First-principles data

wurtzite-type AlN with magnesium substituted on 16.7% and zirconium on 16.7% of the cation sites, cell relaxed to zero stress, single Al<sub>32</sub>Mg<sub>8</sub>Zr<sub>8</sub>N<sub>48</sub> SQS, lowest-energy polarization inversion path found with no imposed uniformity, 48 f.u. by HSE06 on r²SCAN+rVV10 geometries → calculated bandgap (at the transition state) 2.94 eV
amorphous In-Ga mixed oxide with a molar In-to-Ga ratio of 3:1, In atom (with a share of the trapped electrons; neighbours O at 2.13, 2.21, 2.29 and 2.49 Å; nearest metal In at 2.88 Å; 2.21 Å from the defect) at an O vacancy (charge 0; the missing O was bonded to 3 In and 1 Ga; nearest metals In at 1.9 Å, In at 2.2 Å, In at 2.5 Å, Ga at 3.1 Å and Ga at 3.5 Å) by LAK on r²SCAN geometries (remark: such values missed their lab check, which had only other elements; a learned potential made the glass; it may ionize in a larger cell; includes a lasting rearrangement of the glass) → QCC C_Q for In-115 -270 MHz, electric-field-gradient (EFG) asymmetry η 0.07
second intermediate in the aqueous cleavage of the Ge-O bond of Ge(OH)2F-OSiH3 (a cluster model of SiGe's oxide) by H2O2 (keeping its O-O bond), 3 further explicit waters, etchant at 1 mol/L, associative path; at this point: adduct by B3LYP-D4/C-PCM → Ge(central)–O(leaving) bond length 2.047 Å
gas-phase reaction Si(OCH3)3(CH2CH2CH3) + cyclo[CH2SiH2CH2SiH2] → Si(OCH3)2(CH2CH2CH3)(CH2SiH2CH2SiH2OCH3), second reactant: a molecular model of a carbosilane ring of two Si; surface modeled: a low-k organosilicate by PW6B95-D3(BJ)//ωB97X-D3(BJ) (remark: not checked against measurements) → Δ<sub>r</sub>H(298 K) -78.1 kJ/mol
low-density amorphous InGaZnO<sub>4</sub> (4.75 g/cm³) containing one interstitial N<sub>2</sub> molecule, void-adjacent site where it sits as molecular N<sub>2</sub> in charge state 0, neither N bonded to a metal, E<sub>F</sub> at the CBM, relative to N<sub>2</sub> gas by DD-PBE0 (remark: a learned potential made the glass; not checked against measurements; without dispersion; one site in one model) → formation energy of the defect in the 0 charge state -0.04 eV
the gas-phase dissociative ionization e⁻ + YH(NHMe)2 → YH(NHMe) + NHMe⁺ (rearranged) + 2 e⁻ by PBE0-D3(BJ)//ωB97X-D3(BJ) (remark: not checked against measurements) → thermochemical onset at 0 K 9.86 eV
Sc<sub>2</sub>RuIn (space group No. 123), geometry optimized at the r²SCAN level by LAK + Boltzmann transport with a constant mean free path (remark: the same calculation in r2SCAN missed its lab check) → effective carrier density derived from the magnitude of the averaged Hall coefficient at 295 K 1.25 ×10²² cm⁻³, μ<sub>H</sub>(295 K) per nm of mean free path 2.67 cm²/Vs
In-Ga-Zn oxide (amorphous, 10:1:1 metal atomic ratio), In atom (bonded to 5 O; to 6 O without the defect; 2.35 Å from the defect) at an O vacancy holding one H (charge +1; as H on metal; the missing O was bonded to 3 In; nearest metals In at 2.1 Å, In at 2.2 Å, In at 2.3 Å, In at 3.5 Å and In at 3.8 Å) by r2SCAN meta-GGA (remark: such values missed their lab check, which had only other elements; a learned potential made the glass; the sign means little, as η is near 1) → QCC C_Q for In-115 178 MHz, electric-field-gradient (EFG) asymmetry η 0.91
Na + Bi system (two neutral atoms in free space), lowest electronic state found, relative to the separated-atom limit by scalar-relativistic LDA (remark: not checked against measurements; lacks spin-orbit coupling, which matters here) → pair potential V(r) at r = 0.9 Å 187.3 eV, pair potential V(r) at r = 1 Å 119.3 eV, pair potential V(r) at r = 1.1 Å 76.70 eV, pair potential V(r) at r = 1.2 Å 50.06 eV, pair potential V(r) at r = 1.3 Å 33.26 eV, pair potential V(r) at r = 1.4 Å 22.47 eV
(111) surface of CaF<sub>2</sub>, reaction Ca* + NH3(g) → Ca(NH3)* at a top Ca atom (originally bonded to 7 F), 1.52 nm² surface cell by r²SCAN+rVV10 (remark: not checked against measurements) → ligand uptake energy (negative = exothermic) -0.63 eV
pre-reaction complex of the gas-phase oxidative addition Rh(CH<sub>2</sub>CHCH<sub>2</sub>)(CO) + SiH<sub>2</sub>Cl<sub>2</sub> → RhH(CH<sub>2</sub>CHCH<sub>2</sub>)(SiHCl<sub>2</sub>)(CO), total electron spin 0 by r²SCAN-D4//ωB97X-D3(BJ) (remark: not checked against measurements) → enthalpy at 298 K with respect to the infinitely separated reactants -118.0 kJ/mol
amorphous Ga-Zn mixed oxide with a molar Ga-to-Zn ratio of 5:1, Zn atom (bonded to 4 O; to 5 O without the defect; 2.69 Å from the defect) at an O vacancy (charge +2; the missing O was bonded to 2 Ga and 2 Zn; nearest metals Ga at 2.2 Å, Ga at 2.4 Å, Zn at 2.5 Å, Zn at 2.7 Å and Ga at 3.0 Å) by r2SCAN meta-GGA (remark: such values missed their lab check; a learned potential made the glass; includes a lasting rearrangement of the glass) → C_Q(⁶⁷Zn) 40.6 MHz, electric-field-gradient (EFG) asymmetry η 0.24
rutile-structured TiO<sub>2</sub> with Ti-site co-substitution of 4 Al and 4 Sb per 8-f.u. supercell, most stable configuration found, fully relaxed, P-421m symmetry, ideal rutile axes, a ≤ b by DFT (PBEsol) (remark: the same calculation in PBEsol on the r2SCAN+rVV10 structure missed its lab check) → electronic contribution to the permittivity along a 4.09, ε<sub>∞</sub> along b 4.09, clamped-ion dielectric constant in the c direction 4.34
8-cation-layer brookite TiO<sub>2</sub>(010) slab in vacuum, hkl relative to a 9.2 Å × 5.4 Å × 5.1 Å cell, unpassivated by r²SCAN on r²SCAN+rVV10 geometries (remark: not checked against measurements; these methods wrongly put other TiO2 phases below rutile) → energy above the bulk P42/mnm rutile phase 165.3 meV per cation, total energy of the uncleaved crystal relative to that of bulk rutile (space group P42/mnm) -28.7 meV per cation
clean RuAl(110), C atom (in CH3; bonded to 3 H, and to 2 Ru of the surface) of reacted SiMe3F (split into C2H6FSi (on Ru) and CH3 (on Ru)), coverage = 1.00/nm2 by RPBE ΔSCF on r²SCAN+rVV10 geometries (remark: not checked against measurements; other products may be lower) → core-level C 1s binding-energy shift (relative to C bonded to 3 H and Si in gaseous SiMe3F, after adding the adsorbate-free surface's work function) -1.59 eV
(101) face of alpha-cristobalite SiO<sub>2</sub> carrying 4.9 hydroxyls per square nanometre as single silanols, N atom (in C8H21HfN2O2; bonded to 2 C and Hf; one of 2 alike) of the adsorbed product of the step O-Hf(NEtMe)3* + glycol → O-Hf(NEtMe)2(OCH2CH2OH)* + HNEtMe (earlier: Hf(NEtMe)4 binds at O-H and loses NEtMe as HNEtMe), coverage = 0.61/nm2 by r²SCAN+rVV10 (remark: the product may have lower forms) → length of the shortest nitrogen–carbon bond 1.45 Å, maximum N–C bond length 1.46 Å, nitrogen–hafnium bond length 2.01 Å, perpendicular height above the outermost heavy atom of the adsorbate-free substrate 2.6 Å
a free-standing (001) film of 6 cation layers cut from monoclinic (P21/c) ZrO2, with 2 H2O taken up on each face per 27 Å² cell by r²SCAN+rVV10 (remark: not checked against measurements) → surface relaxation of the metal-layer spacing d_1,2 compared with the bulk crystal (first layer outermost, mean of both surfaces) 1.0 %, surface relaxation of the metal-layer spacing d_2,3 compared with the bulk crystal (first layer outermost, mean of both surfaces) 0.0 %, surface relaxation of the metal-layer spacing d_3,4 compared with the bulk crystal (first layer outermost, mean of both surfaces) 0.1 %
beta-Si<sub>3</sub>N<sub>4</sub> (space group No. 176), substitutional Ga impurity at the Si site (Ga<sub>Si</sub>), charge 0, spin 1/2, about Cs symmetry, nucleus: Si with 4 N at 1.68 to 1.76 Å, 3.48 Å from the atom with the most spin, mean of 2 alike by DD-PBE0 on HSE06 geometries → net unpaired spin inside the atomic Voronoi polyhedron 0.000 electrons
reaction acac* → CH3CCHC(CH3)O* + O* on Al-terminated θ-CuAl2(001), acac: acetylacetonate by harmonic transition-state theory on r²SCAN+rVV10//rev-vdW-DF2 (remark: the same calculation in rev-vdW-DF2 missed its lab check on barriers) → log₁₀(k_−1/s⁻¹), reverse step, per site with θ = 1 for each reacting adsorbate, T = 300 °C 0.0
4H-SiC (space group No. 186), substitutional F impurity at the C site (F<sub>C</sub>), polytype 4H, quasicubic (k) C lattice site, defect charge +2, total spin 1/2, point group ≈ Cs by r²SCAN on HSE06 geometries (remark: this charge is never the stable one) → integrated spin density summed over all C sites 0.18 electrons, integrated spin density summed over all F sites 0.12 electrons, integrated spin density summed over all Si sites 0.70 electrons
Mg + Re system (two neutral atoms in free space), lowest-energy state found, classical scattering from the repulsive branch, as a function of c.m. collision energy by scalar-relativistic ωB97M-V (remark: not checked against measurements) → σ<sub>m</sub> at 100 eV 3.83 Å², σ<sub>m</sub> at 300 eV 2.28 Å², σ<sub>m</sub> at 1000 eV 1.16 Å², σ<sub>m</sub> at 3000 eV 0.586 Å²
the reaction SiHI2* → SiI2* + H* on Co/Si-terminated CoSi(100) by r²SCAN+rVV10//rev-vdW-DF2 (remark: not checked against measurements; the slab's lower magnetic state isn't used) → ΔE<sub>rxn</sub> (species adsorbed separately) 0.01 eV
reaction Ru(chd)(CO)3* → Ru(chd)(CO)2* + CO* on Ru(10-15), chd: 1,3-cyclohexadiene by optB88-vdW//rev-vdW-DF2 (remark: this method puts whole depositions too far uphill) → ΔE<sub>rxn</sub> (species adsorbed separately) -1.76 eV
WS<sub>2</sub>, S primary knock-on atom (PKA), 2H polytype, bonded to 3 W, 150-atom cell at 0 K, at r2SCAN+rVV10's lattice, kicked about 3° off the line of one of its bonds, away from that neighbour, 98° from pointing at a bonded neighbour, 133° from the c axis, on a line that passes 0.3 Å from the S atom 4.8 Å ahead by r²SCAN molecular dynamics (remark: not checked against measurements) → E<sub>d</sub> (any lasting lattice damage) 9.52 eV, TDE for Frenkel pair production (PKA or any other atom) 9.52 eV
gaseous TaCl3(NC4H8), name: trichloro(pyrrolidino)tantalum by ωB97M-V//ωB97X-D3(BJ) (remark: not checked against measurements; a ground state's spin is unsure) → AEA 1.11 eV
Ag_Mo in MoSi<sub>2</sub>(112) (tetragonal, Si-terminated, site depth 1.1 Å) by rev-vdW-DF2 (remark: this method missed its lab check on pure metals; metastable, as a structure with a displaced host atom lies lower) → substitution energy of Ag for Mo relative to bulk Ag and bulk Mo 2.72 eV, segregation energy relative to the equivalent site 5.0 Å below the surface (negative if this site is favored) -0.87 eV
amorphous HfO<sub>2</sub> with 6.7×10¹⁴ OH/cm², reaction [C4H10O3P]H* + Ru(EtCp)2 → [C4H10O3P]Ru(EtCp)* + EtCpH (Ru(EtCp)2 = bis(ethylcyclopentadienyl)ruthenium) at a full inhibitor layer of butylphosphonic acid (bound by BuPO3H2 + OH* → PC4H10O3* + H2O; 3.3 per nm²), in-plane cell area 1.19 nm², pressure of the gas 10 Pa by transition-state theory on HSE06-D3(BJ)//r²SCAN+rVV10 (remark: not checked against measurements; from a constrained structure, not a true saddle; one patch of a glass that a learned potential made; with estimated vibrations) → base-10 logarithm of the per-site net rate in s⁻¹ at 150 °C, assuming no competing reactions -28.1, base-10 logarithm of the per-site net rate in s⁻¹ at 250 °C, assuming no competing reactions -23.1, base-10 logarithm of the per-site net rate in s⁻¹ at 350 °C, assuming no competing reactions -19.7
gas-phase reaction PH2(iBu) → PH + isobutane by r²SCAN-D4//PBE0-D3(BJ) (remark: not checked against measurements) → ΔH<sub>rxn</sub> at 298 K 182.4 kJ/mol
the reaction Mo(OH)F4* + H* → MoF4* + H2O* on Mo(110) by r²SCAN+rVV10//rev-vdW-DF2 (remark: the same calculation in rev-vdW-DF2 missed its lab check; a lower path, on which other bonds change too, may exist) → activation barrier with respect to the separately adsorbed reactants 1.93 eV
amorphous In-Zn mixed oxide with a molar In-to-Zn ratio of 1:1, O atom (bonded to 4 In at 2.13 to 2.43 Å), quenched, defect-free, sample ID 4 by r²SCAN with semicore states (remark: such values missed their lab check; a learned potential made the glass) → ¹⁷O quadrupole coupling constant (C_Q) -2.58 MHz
NH<sub>3</sub> oxidative addition at Ir(Me-amd)(CO)<sub>2</sub> forming IrH(Me-amd)(NH<sub>2</sub>)(CO)<sub>2</sub> in the gas phase, Me-amd: N,N'-dimethylacetamidinate by PW6B95-D3(BJ)//ωB97X-D3(BJ) (remark: the same calculation in ωB97M-V missed its lab check on transition metals' reaction enthalpies) → Δ<sub>r</sub>H(298 K) 53.0 kJ/mol
amorphous In-Ga mixed oxide with a molar In-to-Ga ratio of 1:1, O atom (bonded to 1 In and 2 Ga at 1.90 to 2.07 Å), quenched, defect-free, sample ID 1 by r2SCAN meta-GGA (remark: such values missed their lab check; a learned potential made the glass) → ¹⁷O quadrupole coupling constant (C_Q) 5.80 MHz, electric-field-gradient (EFG) asymmetry η 0.27